According to PBEsol, Nb2TaN3 in #139 has a crystal density of 10.77 g/cc, a ⟨dNN⟩ of 2.162 Å, a lattice constant a of 3.098 Å, a lattice constant c of 13.14 Å and a mean distance d_avg of the 6 nearest atoms from the Ta site of 2.175 Å.
According to r2SCAN, CaInAlSe4 in #82 ((100) plane strained biaxially by +2%, remaining dimensions unchanged) has an energy relative to the unstrained structure of 3.679 meV atom⁻¹ and a ⟨σ∥⟩ (tension positive) of 1.023 GPa.
At the MACE-MPA-0 (machine-learned potential) level, Fe6InGe in #123 shows an E_form of 0.06 eV per atom.
At the r2SCAN level, TaWMo2C4 in P3m1 shows an atomic volume of 10.7 Å^3/atom.
At the HSE06 level, Nb3MoAl2B2 in #156 shows an E_form of -0.50 eV per atom.
According to PBEsol, Co5Cu7 in #65 has a density of states N(E) averaged over approximately EF ± 0.4 eV of 0.900 states/eV per atom, a spin polarization near the Fermi level of -60.86 %, an arithmetic mean of the Voigt and Reuss shear moduli of 79.50 GPa, a Young's modulus E in the Hill approximation of 209.8 GPa, a maximum spin magnetic moment on a single atom of 1.632 μB and a Poisson's ratio (Voigt–Reuss–Hill average) of 0.320.
At the MACE-MPA-0 (machine-learned potential) level, Ba3Al2Se6 in #139 shows an E_form of -1.49 eV per atom.
At the PBEsol+D3 level, Xe in #194 (pressure: 6 GPa) shows an atomic volume of 37.3 Å^3/atom.
According to HSE06, WInO4 in P-3m1 (-2% biaxial strain in the (10-10) plane) has a theoretical minimum direct band gap of 4.916 eV, an energy relative to the unstrained structure of 3.075 meV atom⁻¹ and a ⟨σ∥⟩ (tension positive) of -1.095 GPa.
At the HSE03 level, Mg2RhAl3 in R-3m (at 20 GPa) shows a density of states N(E) averaged over approximately EF ± 0.2 eV of 0.257 states/eV per atom.
According to MS-B86bl, Cu2SiTe3 in #44 has an atomic volume of 25.9 Å^3/atom.
At the LDA level, LiIr2AuO6 in #146 shows a density of states N(E) averaged over approximately EF ± 0.2 eV of 0.624 states/eV per atom.
According to rev-vdW-DF2, TiPt2SSe5 in #156 (under biaxial strain of +2% in the (0001) plane) has a theoretical band gap Eg of 0.00 eV.
At the LDA level, Co3Ge in Pm-3m shows a theoretical band gap Eg of 0.00 eV.
According to HSE06+D3, MoCl6 in #162 (pressure: 1 GPa) has a theoretical band gap Eg of 1.86 eV.
According to PBEsol+SOC, VFeCoPd in #47 (remark: doubtful) has a density of states N(E) averaged over approximately EF ± 0.2 eV of 0.514 states/eV per atom, a maximum spin magnetic moment on a single atom of 2.123 μB and a maximum absolute local orbital moment of 0.044 μB.
At the PBEsol level, Ag4Tl4S6TeSe in P1 (+2.4% uniaxial strain along [001]) shows an energy relative to the unstrained structure of 1.881 meV atom⁻¹ and a uniaxial stress (tension positive) of 0.973 GPa.
At the HSE06 level, ScPd5Sb in #123 shows an atomic volume of 17.1 Å^3/atom.
At the MACE-MPA-0 (machine-learned potential) level, Ta4VCr5 in #123 shows an E_form of -0.02 eV per atom.
According to TASK, AuAlSnSe4 in #5 (I-4 ordered phase) has a strong-absorption onset (α = 10 μm⁻¹) of 1.809 eV, a reflectance at 589 nm of 25.77 %, a n at 589 nm of 2.785, a 589 nm extinction coefficient of 0.826, a n at 193 nm of 2.226 and a 193 nm extinction coefficient of 1.405.
According to HSE12, Sr2Au3Ag4 in #69 has a theoretical band gap Eg of 0.00 eV.
At the r2SCAN level, LaCoInGaBi in P1 shows a crystal density of 7.974 g/cc, a ⟨dNN⟩ of 2.494 Å, a lattice constant a of 6.539 Å, a lattice constant b of 6.655 Å and a lattice constant c of 8.869 Å.
According to HSE06, Ga2AlB2N5 in R3m has a theoretical band gap Eg of 3.73 eV.
At the PBEsol+DMFT level, PdAgF4 in #12 shows a highest long-lived on-site d-electron moment in the paramagnetic (PM) phase of 1.578 μB and a largest instantaneous d-electron local moment of 1.718 μB.